* manganese-containing [1-10] symmetric tilt boundary Σ11(332) in bcc molybdenum, number of solute atoms per unit GB area = 1.07 nm⁻²: GGA-PBEsol (remark: the same calculation in r2SCAN missed its lab check) segregation energy at the most stable site, relative to the most stable site in bulk Mo (negative = bound) -0.88 eV